Calculated properties

compound	symmetry	functional	result
Pd₆GeSb	P4/mmm	r²SCAN	n(Pd 4d) per atom summed over filled states 9.3; DOS-weighted average of E − E_F over occupied Pd 4d states -3.22 eV; n(Ge 4s) per atom summed over filled states 1.5; DOS-weighted average of E − E_F over occupied Ge 4s states -8.96 eV; n(Ge 4p) per atom summed over filled states 2.5; DOS-weighted average of E − E_F over occupied Ge 4p states -4.74 eV
Ru₂HfSi (ruthenium hafnium silicide)	P4/mmm	r²SCAN	n(Ru 4d) per atom summed over filled states 7.4; DOS-weighted average of E − E_F over occupied Ru 4d states -3.26 eV; n(Hf 5d) per atom summed over filled states 2.9; DOS-weighted average of E − E_F over occupied Hf 5d states -3.92 eV; n(Si 3p) per atom summed over filled states 2.7; DOS-weighted average of E − E_F over occupied Si 3p states -4.81 eV
W₉C₄ (tungsten carbide)	R32	r²SCAN	n(W 5d) per atom summed over filled states 4.9; DOS-weighted average of E − E_F over occupied W 5d states -3.72 eV; n(C 2p) per atom summed over filled states 3.3; DOS-weighted average of E − E_F over occupied C 2p states -6.19 eV
RbYbZrF7	Cmcm	r²SCAN	n(Rb 4p) per atom summed over filled states 6.0; centroid of the occupied Rb 4p PDOS (E_VBM = 0) -13.66 eV; n(Yb 5d) per atom summed over filled states 0.7; centroid of the occupied Yb 5d PDOS (E_VBM = 0) -8.93 eV; n(Yb 4f) per atom summed over filled states 13.8; centroid of the occupied Yb 4f PDOS (E_VBM = 0) -0.16 eV
Nb₃Se₅Cl₇	P2₁/m	r2SCAN+rVV10	n(Nb 4d) per atom summed over filled states 3.8; n(Se 4p) per atom summed over filled states 4.0; centroid of the occupied Se 4p PDOS (E_VBM = 0) -3.18 eV; n(Cl 3p) per atom summed over filled states 5.4; centroid of the occupied Cl 3p PDOS (E_VBM = 0) -3.73 eV
CsRb₃Np₂S₆ (cesium rubidium neptunium sulfide)	C2/m	r2SCAN+rVV10	n(Cs 5p) per atom summed over filled states 6.0; centroid of the occupied Cs 5p PDOS (E_VBM = 0) -7.70 eV; n(Rb 4p) per atom summed over filled states 6.0; centroid of the occupied Rb 4p PDOS (E_VBM = 0) -10.87 eV; n(Np 6d) per atom summed over filled states 2.3; n(Np 5f) per atom summed over filled states 3.9
Sc₆Sb₂As₃Te	C2/m	r²SCAN	n(Te 5p) per atom summed over filled states 4.7; DOS-weighted average of E − E_F over occupied Te 5p states -4.00 eV
Ag₇Zn₂Sn₂ intermetallic	Cm	r²SCAN	n(Ag 4d) per atom summed over filled states 9.8; DOS-weighted average of E − E_F over occupied Ag 4d states -5.21 eV; n(Zn 3d) per atom summed over filled states 10; DOS-weighted average of E − E_F over occupied Zn 3d states -7.83 eV; n(Sn 5s) per atom summed over filled states 1.7; DOS-weighted average of E − E_F over occupied Sn 5s states -7.58 eV
CuAgIn intermetallic	Ima2	r²SCAN	n(Cu 3d) per atom summed over filled states 9.8; DOS-weighted average of E − E_F over occupied Cu 3d states -3.15 eV; n(Ag 4d) per atom summed over filled states 9.8; DOS-weighted average of E − E_F over occupied Ag 4d states -5.22 eV; n(In 5s) per atom summed over filled states 1.3; DOS-weighted average of E − E_F over occupied In 5s states -5.95 eV
La₂Ir₄SnGe₃ (lanthanum iridium tin germanide)	P4̄m2	r²SCAN	n(La 5d) per atom summed over filled states 2.1; DOS-weighted average of E − E_F over occupied La 5d states -2.84 eV; n(La 4f) per atom summed over filled states 0.2; DOS-weighted average of E − E_F over occupied La 4f states -1.94 eV; n(Ir 5d) per atom summed over filled states 8.1; DOS-weighted average of E − E_F over occupied Ir 5d states -2.89 eV
La3Ag2Au	P4/mmm	r²SCAN	n(La 5d) per atom summed over filled states 2.2; DOS-weighted average of E − E_F over occupied La 5d states -1.95 eV; n(La 4f) per atom summed over filled states 0.2; DOS-weighted average of E − E_F over occupied La 4f states -1.70 eV; n(Ag 4d) per atom summed over filled states 9.7; DOS-weighted average of E − E_F over occupied Ag 4d states -5.04 eV
Ce₃Y₂ThS₆ (cerium yttrium thorium sulfide)	C2/m	r²SCAN	n(Ce 5d) per atom summed over filled states 2.1; n(Ce 4f) per atom summed over filled states 1.3; DOS-weighted average of E − E_F over occupied Ce 4f states -0.47 eV; n(Y 4d) per atom summed over filled states 2.0; n(Th 6d) per atom summed over filled states 2.8; n(Th 5f) per atom summed over filled states 0.6